Calculated properties

D022 TaNi3 (space group I4/mmm) / the bands' velocities (r2SCAN, with PBEsol's spin-orbit correction) / bare plasma frequency from the r2SCAN functional, after any correction for spin-orbit effects 4.30 eV
ZrIn (space group P4/mmm) / r²SCAN / enthalpy of formation -0.43 eV/atom